Relaxed structures from a DFT study of W(NtBu)2(NMe2)2 adsorbed on amorphous Al2O3 with 7.2 F per nm²

They can include metastable forms and reference structures, such as a clean host or a free molecule. Learned potentials proposed many of the starting structures, and made any amorphous part.

A slab (Al72C12F16H42N4O106W), relaxed in r2SCAN+rVV10 with the first 104 atoms held:
253
Lattice="14.9465 0 0 -0.4733 14.8365 0 0 0 35" pbc="T T F"
H 10.179 3.767 5
H 2.469 11.185 5
H 1.038 0.044 5.199
H 8.275 7.462 5.199
H 3.041 3.541 5.731
H 10.277 10.959 5.731
O 0.355 0.411 5.761
O 10.582 3.503 5.829
O 7.592 7.829 5.761
O 2.872 10.921 5.829
H 12.92 3.476 6.071
H 5.21 10.895 6.071
O 3.419 3.941 6.52
O 10.655 11.36 6.52
H 5.532 0.909 6.611
H 12.769 8.327 6.611
O 12.959 4.206 6.703
H 6.51 6.627 6.696
O 5.249 11.624 6.703
H 13.746 14.045 6.696
O 0.907 3.279 6.923
O 9.609 5.759 6.856
O 8.144 10.697 6.923
O 1.899 13.177 6.856
O 2.869 1.349 7.008
O 5.553 1.782 7.013
O 10.105 8.767 7.008
O 12.79 9.2 7.013
O 9.796 0.95 7.106
Al 0.861 1.464 7.097
Al 9.611 2.621 7.104
O 7.967 3.343 7.13
Al 11.228 4.802 7.081
O 2.086 8.368 7.106
Al 8.097 8.883 7.097
Al 1.901 10.039 7.104
O 0.257 10.761 7.13
Al 3.518 12.22 7.081
O 6.423 5.827 7.281
O 13.659 13.245 7.281
Al 8.091 5.105 7.485
Al 0.382 12.523 7.485
Al 4.02 2.601 7.626
O 11.853 6.381 7.639
Al 11.257 10.019 7.626
O 4.143 13.8 7.639
O 14.057 1.818 7.656
O 6.348 9.236 7.656
Al 2.06 4.405 7.78
Al 10.14 7.227 7.85
Al 9.296 11.824 7.78
Al 2.43 14.646 7.85
Al 14.329 3.701 7.858
Al 6.62 11.12 7.858
O 3.364 5.818 8.201
O 10.601 13.236 8.201
Al 6.812 2.434 8.336
O 10.482 3.667 8.326
Al 14.049 9.853 8.336
O 2.772 11.086 8.326
Al 10.332 0.011 8.432
O 1.192 0.202 8.424
Al 2.622 7.429 8.432
O 8.428 7.62 8.424
O 5.396 3.583 8.509
O 0.506 5.039 8.528
Al 5.085 5.312 8.5
O 12.633 11.001 8.509
O 7.743 12.458 8.528
Al 12.322 12.73 8.5
O 2.82 3.28 8.972
O 10.057 10.698 8.972
Al 12.64 7.015 9.114
Al 4.93 14.433 9.114
O 6.635 0.832 9.174
Al 13.199 1.683 9.16
O 8.344 5.219 9.245
O 13.872 8.251 9.174
Al 5.489 9.102 9.16
O 0.634 12.637 9.245
O 11.574 0.961 9.329
O 3.864 8.38 9.329
O 13.266 3.426 9.36
O 5.556 10.844 9.36
O 3.74 0.205 9.503
O 10.977 7.623 9.503
O 8.234 2.634 9.619
O 0.524 10.053 9.619
Al 7.493 6.851 9.739
O 1.411 7.275 9.674
Al -0.216 14.27 9.739
O 8.648 14.694 9.674
Al 9.451 3.925 9.782
Al 1.741 11.344 9.782
O 5.783 6.028 9.955
O 13.02 13.446 9.955
O 13.334 5.786 10.122
O 5.624 13.205 10.122
Al 0.323 5.853 10.183
Al 7.559 13.271 10.183
O 14.385 0.993 10.252
O 6.675 8.411 10.252
Al 7.978 1.094 10.604
Al 0.268 8.512 10.604
Al 2.645 3.566 10.675
Al 12.522 4.332 10.682
Al 9.855 10.987 10.688
Al 4.834 11.746 10.703
O 3.063 11.826 10.847
O 10.741 4.404 10.889
Al 11.039 0.931 11.05
Al 10.117 7.734 11.044
Al 3.334 8.359 11.04
Al 2.847 0.299 11.052
O 1.094 4.44 11.195
O 8.538 6.927 11.223
O 8.317 11.869 11.229
O 0.773 14.387 11.262
O 9.536 1.71 11.537
O 2.787 2.011 11.48
O 1.826 9.114 11.509
O 9.959 9.421 11.479
O 3.972 4.301 11.636
O -0.034 7.116 11.649
O 4.643 9.424 11.646
O 7.217 14.529 11.64
O 12.37 1.975 11.681
Al 5.188 5.71 11.678
O 11.179 11.688 11.672
Al 12.421 13.088 11.682
Al 14.021 1.191 11.925
Al 6.272 8.669 11.905
O 3.702 6.901 11.986
O 10.934 14.306 11.987
O 11.174 6.802 12.112
O 3.471 14.251 12.122
O 13.874 12.143 12.249
O 5.446 1.998 12.251
O 6.685 4.795 12.287
O 12.584 9.341 12.309
O 12.688 4.53 12.502
O 4.973 11.957 12.516
O 6.19 7.089 12.59
Al 10.842 4.992 12.697
Al 7.789 6.27 12.744
F 1.424 12.413 12.657
Al 3.182 12.429 12.676
O 13.419 14.463 12.651
Al 3.789 2.89 12.903
Al 0.677 3.874 12.921
F 9.088 5.013 12.937
Al 10.94 10.242 12.947
Al 0.061 13.601 12.887
O 14.416 2.546 12.971
Al 6.437 3.24 13.041
O 6.684 9.979 12.958
Al 13.608 10.61 13.022
Al 7.887 11.292 12.992
Al 4.9 0.52 13.121
Al 12.083 7.875 13.218
Al 1.68 9.554 13.229
Al 9.401 2.133 13.282
Al 4.789 10.284 13.336
Al 12.502 2.805 13.36
Al 0.198 7.045 13.386
Al 7.411 14.376 13.371
O 10.753 3.22 13.473
O 0.03 9.746 13.537
O 3.018 10.615 13.456
O 2.101 3.189 13.64
O 7.793 2.457 13.651
Al 3.437 7.187 13.727
O 9.293 10.548 13.702
Al 10.649 14.574 13.725
O 0.041 5.281 13.77
O 9.462 0.361 13.854
O 1.779 7.801 13.862
O 7.264 12.679 13.878
O 5.736 14.581 13.936
F 5.042 3.726 14.014
O 8.666 7.203 14.047
O 13.476 7.158 14.032
O 1.104 14.787 13.989
O 3.803 1.465 14.092
Al 13.145 5.384 14.109
F 4.444 8.581 14.135
O 10.897 8.782 14.098
F 12.24 11.052 14.059
F 12.117 1.151 14.185
O 11.323 5.733 14.372
O 3.455 13.008 14.424
Al 2.101 1.573 14.524
Al 5.383 12.879 14.498
F 0.172 12.749 14.606
F 3.798 5.918 14.693
Al 9.208 8.895 14.671
F 11.005 13.305 14.694
F 13.034 3.758 14.855
F 5.276 11.095 14.864
Al 9.793 6.261 15.136
Al 1.832 13.526 15.114
F 9.024 4.979 15.841
F 8.059 9.42 15.77
H 2.14 10.467 15.815
F 1.377 1.891 15.982
H 0.404 10.839 15.962
F 9.965 7.632 16.149
H 7.098 0.311 16.22
F 2.665 14.562 16.278
H 5.345 0.516 16.355
N 5.539 13.324 16.439
H 4.919 8.754 16.476
C 1.377 10.912 16.452
H 7.641 13.076 16.579
H 6.72 11.571 16.721
N 1.714 12.326 16.702
C 5.723 14.778 16.714
H 3.208 8.623 16.943
C 6.734 12.623 16.992
H -0.314 12.789 17.108
C 4.235 8.635 17.314
W 3.708 12.681 17.338
H 1.345 10.357 17.393
C 0.663 12.901 17.587
N 4.154 11.032 17.682
H 6.303 0.093 17.79
H 4.438 7.672 17.788
H 0.86 13.956 17.769
H 6.588 9.772 17.939
H 6.765 12.716 18.08
C 4.444 9.77 18.322
H 0.646 12.371 18.543
C 5.905 9.751 18.789
N 3.632 13.55 18.846
H 2.463 9.638 19.212
H 6.089 8.829 19.344
H 6.117 10.598 19.442
C 3.509 9.596 19.523
H 5.165 0.921 19.92
H 3.4 1.001 19.943
H 3.688 8.628 19.994
H 3.681 10.378 20.262
H 5.87 13.563 20.332
C 3.722 13.844 20.253
C 4.269 0.532 20.404
H 1.575 13.791 20.54
H 4.938 12.112 20.734
H 2.376 12.234 20.811
C 4.977 13.196 20.842
C 2.465 13.312 20.949
H 4.3 0.803 21.461
H 5.064 13.436 21.903
H 2.511 13.525 22.019

A slab (Al72C12F16H42N4O106W), relaxed in r2SCAN+rVV10 with the first 104 atoms held:
253
Lattice="14.9465 0 0 -0.4733 14.8365 0 0 0 35" pbc="T T F"
H 10.179 3.767 5
H 2.469 11.185 5
H 1.038 0.044 5.199
H 8.275 7.462 5.199
H 3.041 3.541 5.731
H 10.277 10.959 5.731
O 0.355 0.411 5.761
O 10.582 3.503 5.829
O 7.592 7.829 5.761
O 2.872 10.921 5.829
H 12.92 3.476 6.071
H 5.21 10.895 6.071
O 3.419 3.941 6.52
O 10.655 11.36 6.52
H 5.532 0.909 6.611
H 12.769 8.327 6.611
O 12.959 4.206 6.703
H 6.51 6.627 6.696
O 5.249 11.624 6.703
H 13.746 14.045 6.696
O 0.907 3.279 6.923
O 9.609 5.759 6.856
O 8.144 10.697 6.923
O 1.899 13.177 6.856
O 2.869 1.349 7.008
O 5.553 1.782 7.013
O 10.105 8.767 7.008
O 12.79 9.2 7.013
O 9.796 0.95 7.106
Al 0.861 1.464 7.097
Al 9.611 2.621 7.104
O 7.967 3.343 7.13
Al 11.228 4.802 7.081
O 2.086 8.368 7.106
Al 8.097 8.883 7.097
Al 1.901 10.039 7.104
O 0.257 10.761 7.13
Al 3.518 12.22 7.081
O 6.423 5.827 7.281
O 13.659 13.245 7.281
Al 8.091 5.105 7.485
Al 0.382 12.523 7.485
Al 4.02 2.601 7.626
O 11.853 6.381 7.639
Al 11.257 10.019 7.626
O 4.143 13.8 7.639
O 14.057 1.818 7.656
O 6.348 9.236 7.656
Al 2.06 4.405 7.78
Al 10.14 7.227 7.85
Al 9.296 11.824 7.78
Al 2.43 14.646 7.85
Al 14.329 3.701 7.858
Al 6.62 11.12 7.858
O 3.364 5.818 8.201
O 10.601 13.236 8.201
Al 6.812 2.434 8.336
O 10.482 3.667 8.326
Al 14.049 9.853 8.336
O 2.772 11.086 8.326
Al 10.332 0.011 8.432
O 1.192 0.202 8.424
Al 2.622 7.429 8.432
O 8.428 7.62 8.424
O 5.396 3.583 8.509
O 0.506 5.039 8.528
Al 5.085 5.312 8.5
O 12.633 11.001 8.509
O 7.743 12.458 8.528
Al 12.322 12.73 8.5
O 2.82 3.28 8.972
O 10.057 10.698 8.972
Al 12.64 7.015 9.114
Al 4.93 14.433 9.114
O 6.635 0.832 9.174
Al 13.199 1.683 9.16
O 8.344 5.219 9.245
O 13.872 8.251 9.174
Al 5.489 9.102 9.16
O 0.634 12.637 9.245
O 11.574 0.961 9.329
O 3.864 8.38 9.329
O 13.266 3.426 9.36
O 5.556 10.844 9.36
O 3.74 0.205 9.503
O 10.977 7.623 9.503
O 8.234 2.634 9.619
O 0.524 10.053 9.619
Al 7.493 6.851 9.739
O 1.411 7.275 9.674
Al -0.216 14.27 9.739
O 8.648 14.694 9.674
Al 9.451 3.925 9.782
Al 1.741 11.344 9.782
O 5.783 6.028 9.955
O 13.02 13.446 9.955
O 13.334 5.786 10.122
O 5.624 13.205 10.122
Al 0.323 5.853 10.183
Al 7.559 13.271 10.183
O 14.385 0.993 10.252
O 6.675 8.411 10.252
Al 7.978 1.094 10.604
Al 0.268 8.512 10.604
Al 2.646 3.563 10.679
Al 12.525 4.329 10.686
Al 9.867 10.987 10.684
Al 4.824 11.751 10.711
O 10.74 4.41 10.889
O 3.051 11.828 10.874
Al 11.034 0.937 11.047
Al 10.121 7.735 11.045
Al 3.331 8.36 11.039
Al 2.848 0.292 11.065
O 1.099 4.443 11.202
O 8.539 6.933 11.224
O 8.326 11.864 11.217
O 0.783 14.354 11.236
O 9.531 1.715 11.539
O 2.795 2.005 11.474
O 1.827 9.12 11.514
O 9.97 9.424 11.48
O 3.979 4.301 11.633
O 4.64 9.435 11.647
O 7.223 14.524 11.631
O 12.359 1.987 11.674
Al 5.19 5.705 11.677
O -0.032 7.12 11.651
O 11.185 11.69 11.67
Al 12.417 13.098 11.676
Al 14.013 1.21 11.92
Al 6.273 8.67 11.902
O 3.705 6.907 11.989
O 10.92 14.308 11.982
O 11.179 6.81 12.113
O 5.453 1.996 12.248
O 13.879 12.158 12.243
O 3.466 14.241 12.156
O 6.692 4.8 12.284
O 12.603 9.348 12.313
O 12.685 4.542 12.504
O 6.191 7.093 12.593
O 4.963 11.983 12.554
O 13.396 14.475 12.624
Al 10.847 4.999 12.698
Al 7.791 6.274 12.744
Al 3.169 12.441 12.723
F 1.418 12.423 12.754
Al 3.777 2.887 12.915
Al 0.697 3.857 12.947
F 9.092 5.021 12.942
O 6.686 9.991 12.94
Al 10.953 10.244 12.945
Al 0.043 13.634 12.854
O 14.402 2.564 12.955
Al 6.436 3.243 13.035
Al 13.616 10.628 13.025
Al 7.911 11.284 12.968
Al 4.903 0.533 13.132
Al 12.097 7.878 13.218
Al 1.681 9.563 13.232
Al 9.403 2.146 13.282
Al 4.787 10.274 13.335
Al 12.508 2.815 13.362
Al 0.208 7.026 13.385
Al 7.433 14.39 13.357
O 10.756 3.228 13.475
O 3.022 10.629 13.473
O 2.13 3.19 13.647
O 0.045 9.795 13.565
O 7.794 2.461 13.652
Al 3.436 7.187 13.729
O 9.304 10.546 13.7
Al 10.656 14.583 13.722
O 0.048 5.275 13.777
O 7.295 12.681 13.839
O 1.086 14.825 13.848
O 9.469 0.373 13.855
O 1.779 7.807 13.861
O 5.752 14.575 13.912
F 5.05 3.734 14.011
O 8.672 7.21 14.046
O 13.488 7.159 14.031
O 3.813 1.474 14.104
Al 13.151 5.385 14.113
F 4.441 8.586 14.139
O 10.911 8.786 14.099
F 12.242 11.066 14.056
F 12.122 1.158 14.181
O 11.328 5.743 14.374
Al 5.45 12.853 14.418
O 3.449 13.047 14.546
Al 2.099 1.532 14.608
F 0.086 12.868 14.645
F 3.805 5.935 14.714
Al 9.221 8.896 14.671
F 10.996 13.311 14.693
F 5.292 11.079 14.849
F 13.029 3.764 14.859
Al 9.799 6.267 15.135
Al 1.742 13.623 15.074
F 0.993 2.075 15.743
H 2.037 10.596 15.671
F 8.066 9.425 15.765
F 9.028 4.992 15.852
H 0.332 11.018 15.955
F 2.677 0.162 16.063
F 9.968 7.643 16.146
H 7.137 0.259 16.169
H 5.383 0.393 16.348
C 1.336 11.04 16.376
N 5.652 13.225 16.351
H 4.77 8.489 16.55
H 7.752 13 16.518
H 6.851 11.481 16.611
N 1.746 12.439 16.663
C 5.79 14.671 16.671
C 6.844 12.527 16.905
H 3.071 8.507 17.07
W 3.805 12.536 17.147
H -0.224 12.935 17.248
H 1.358 10.455 17.298
C 4.107 8.482 17.414
N 4.16 10.886 17.559
C 0.789 12.982 17.661
H 5.913 14.792 17.748
H 6.538 9.609 17.859
H 1.036 14.015 17.891
H 4.268 7.551 17.96
H 6.856 12.597 17.996
C 4.413 9.682 18.318
H 0.82 12.387 18.576
N 3.744 13.491 18.6
C 5.886 9.642 18.733
H 6.069 8.744 19.326
H 2.459 9.731 19.27
H 6.141 10.514 19.337
H 3.435 1.033 19.439
H 5.201 1.021 19.436
C 3.511 9.665 19.555
C 4.316 0.647 19.951
C 3.824 13.951 19.964
H 3.66 8.738 20.111
H 5.983 13.746 20.052
H 3.746 10.504 20.21
H 1.685 13.893 20.329
H 5.098 12.314 20.604
C 5.104 13.405 20.602
H 2.518 12.373 20.693
C 2.596 13.459 20.739
H 4.324 1.029 20.974
H 5.188 13.754 21.633
H 2.679 13.76 21.785

A slab (Al72C12F16H42N4O106W), relaxed in r2SCAN+rVV10 with the first 104 atoms held:
253
Lattice="14.9465 0 0 -0.4733 14.8365 0 0 0 35" pbc="T T F"
H 10.179 3.767 5
H 2.469 11.185 5
H 1.038 0.044 5.199
H 8.275 7.462 5.199
H 3.041 3.541 5.731
H 10.277 10.959 5.731
O 0.355 0.411 5.761
O 10.582 3.503 5.829
O 7.592 7.829 5.761
O 2.872 10.921 5.829
H 12.92 3.476 6.071
H 5.21 10.895 6.071
O 3.419 3.941 6.52
O 10.655 11.36 6.52
H 5.532 0.909 6.611
H 12.769 8.327 6.611
O 12.959 4.206 6.703
H 6.51 6.627 6.696
O 5.249 11.624 6.703
H 13.746 14.045 6.696
O 0.907 3.279 6.923
O 9.609 5.759 6.856
O 8.144 10.697 6.923
O 1.899 13.177 6.856
O 2.869 1.349 7.008
O 5.553 1.782 7.013
O 10.105 8.767 7.008
O 12.79 9.2 7.013
O 9.796 0.95 7.106
Al 0.861 1.464 7.097
Al 9.611 2.621 7.104
O 7.967 3.343 7.13
Al 11.228 4.802 7.081
O 2.086 8.368 7.106
Al 8.097 8.883 7.097
Al 1.901 10.039 7.104
O 0.257 10.761 7.13
Al 3.518 12.22 7.081
O 6.423 5.827 7.281
O 13.659 13.245 7.281
Al 8.091 5.105 7.485
Al 0.382 12.523 7.485
Al 4.02 2.601 7.626
O 11.853 6.381 7.639
Al 11.257 10.019 7.626
O 4.143 13.8 7.639
O 14.057 1.818 7.656
O 6.348 9.236 7.656
Al 2.06 4.405 7.78
Al 10.14 7.227 7.85
Al 9.296 11.824 7.78
Al 2.43 14.646 7.85
Al 14.329 3.701 7.858
Al 6.62 11.12 7.858
O 3.364 5.818 8.201
O 10.601 13.236 8.201
Al 6.812 2.434 8.336
O 10.482 3.667 8.326
Al 14.049 9.853 8.336
O 2.772 11.086 8.326
Al 10.332 0.011 8.432
O 1.192 0.202 8.424
Al 2.622 7.429 8.432
O 8.428 7.62 8.424
O 5.396 3.583 8.509
O 0.506 5.039 8.528
Al 5.085 5.312 8.5
O 12.633 11.001 8.509
O 7.743 12.458 8.528
Al 12.322 12.73 8.5
O 2.82 3.28 8.972
O 10.057 10.698 8.972
Al 12.64 7.015 9.114
Al 4.93 14.433 9.114
O 6.635 0.832 9.174
Al 13.199 1.683 9.16
O 8.344 5.219 9.245
O 13.872 8.251 9.174
Al 5.489 9.102 9.16
O 0.634 12.637 9.245
O 11.574 0.961 9.329
O 3.864 8.38 9.329
O 13.266 3.426 9.36
O 5.556 10.844 9.36
O 3.74 0.205 9.503
O 10.977 7.623 9.503
O 8.234 2.634 9.619
O 0.524 10.053 9.619
Al 7.493 6.851 9.739
O 1.411 7.275 9.674
Al -0.216 14.27 9.739
O 8.648 14.694 9.674
Al 9.451 3.925 9.782
Al 1.741 11.344 9.782
O 5.783 6.028 9.955
O 13.02 13.446 9.955
O 13.334 5.786 10.122
O 5.624 13.205 10.122
Al 0.323 5.853 10.183
Al 7.559 13.271 10.183
O 14.385 0.993 10.252
O 6.675 8.411 10.252
Al 7.978 1.094 10.604
Al 0.268 8.512 10.604
Al 2.645 3.566 10.675
Al 12.522 4.332 10.682
Al 9.855 10.987 10.688
Al 4.834 11.746 10.703
O 3.063 11.826 10.847
O 10.741 4.404 10.889
Al 11.039 0.931 11.05
Al 10.117 7.734 11.044
Al 3.334 8.36 11.04
Al 2.847 0.299 11.051
O 1.094 4.44 11.195
O 8.538 6.928 11.224
O 8.317 11.869 11.229
O 0.773 14.387 11.262
O 9.536 1.711 11.537
O 2.786 2.011 11.48
O 1.826 9.114 11.509
O 9.959 9.421 11.48
O 3.972 4.301 11.637
O -0.034 7.116 11.649
O 4.643 9.424 11.647
O 7.217 14.529 11.64
O 12.369 1.975 11.681
Al 5.188 5.71 11.678
O 11.179 11.688 11.672
Al 12.421 13.089 11.682
Al 14.021 1.191 11.925
Al 6.272 8.67 11.905
O 3.703 6.901 11.987
O 10.934 14.306 11.987
O 11.173 6.802 12.112
O 3.471 14.251 12.121
O 5.444 1.999 12.251
O 6.685 4.795 12.288
O 12.584 9.341 12.309
O 13.874 12.144 12.25
O 12.688 4.53 12.502
O 4.973 11.956 12.515
O 6.19 7.09 12.59
Al 10.842 4.992 12.697
Al 7.789 6.27 12.744
F 1.424 12.413 12.657
Al 3.182 12.43 12.675
O 13.419 14.463 12.651
Al 3.788 2.889 12.904
Al 0.677 3.874 12.921
F 9.088 5.014 12.937
Al 10.94 10.242 12.947
Al 0.061 13.601 12.886
O 14.415 2.546 12.971
Al 6.436 3.24 13.041
O 6.684 9.979 12.96
Al 13.608 10.61 13.023
Al 7.887 11.292 12.992
Al 4.899 0.52 13.12
Al 12.083 7.875 13.219
Al 1.681 9.555 13.229
Al 9.401 2.134 13.282
Al 4.79 10.285 13.337
Al 12.502 2.806 13.36
Al 0.198 7.046 13.386
Al 7.412 14.377 13.371
O 10.753 3.22 13.473
O 0.03 9.745 13.536
O 3.018 10.615 13.456
O 7.793 2.457 13.65
O 2.1 3.188 13.64
Al 3.438 7.188 13.728
O 9.293 10.548 13.702
Al 10.648 14.574 13.725
O 0.041 5.282 13.77
O 9.462 0.361 13.854
O 1.78 7.802 13.863
O 7.264 12.68 13.878
O 5.737 14.582 13.934
F 5.041 3.725 14.015
O 8.666 7.204 14.047
O 13.476 7.158 14.032
O 1.103 14.783 13.988
O 3.802 1.463 14.093
Al 13.145 5.385 14.109
F 4.443 8.582 14.138
O 10.897 8.782 14.099
F 12.24 11.052 14.06
F 12.117 1.151 14.185
O 11.323 5.734 14.371
O 3.456 13.01 14.423
Al 2.099 1.57 14.524
Al 5.382 12.882 14.498
F 0.177 12.745 14.611
F 3.799 5.918 14.693
Al 9.207 8.895 14.671
F 11.004 13.305 14.694
F 13.034 3.759 14.855
F 5.276 11.098 14.866
Al 9.793 6.261 15.136
Al 1.831 13.521 15.114
F 9.024 4.978 15.84
F 8.062 9.421 15.774
H 2.17 10.46 15.815
F 1.373 1.891 15.98
H 0.43 10.818 15.953
H 7.086 0.329 16.212
F 9.967 7.63 16.151
H 5.332 0.523 16.347
F 2.655 14.561 16.278
C 1.4 10.898 16.448
N 5.538 13.335 16.438
H 4.954 8.768 16.495
H 7.641 13.101 16.574
H 6.729 11.591 16.724
N 1.723 12.315 16.702
C 5.713 14.792 16.708
H 3.246 8.621 16.969
C 6.738 12.644 16.991
H -0.31 12.754 17.11
C 4.274 8.645 17.337
W 3.712 12.685 17.342
H 1.368 10.342 17.388
C 0.667 12.877 17.588
N 4.172 11.043 17.694
H 6.292 0.111 17.783
H 4.489 7.687 17.814
H 0.851 13.934 17.77
H 6.618 9.802 17.957
H 6.772 12.741 18.078
C 4.474 9.787 18.339
H 0.657 12.347 18.544
C 5.935 9.783 18.806
N 3.627 13.563 18.845
H 2.495 9.646 19.232
H 6.126 8.867 19.369
C 3.541 9.612 19.542
H 6.14 10.637 19.453
H 3.349 1.009 19.919
H 5.115 0.965 19.892
H 3.727 8.648 20.018
C 3.712 13.872 20.249
H 3.709 10.4 20.277
H 5.865 13.633 20.326
C 4.228 0.562 20.383
H 1.567 13.779 20.54
H 4.962 12.169 20.744
H 2.4 12.241 20.827
C 4.98 13.255 20.841
C 2.467 13.323 20.953
H 4.256 0.846 21.437
H 5.065 13.508 21.9
H 2.511 13.549 22.02
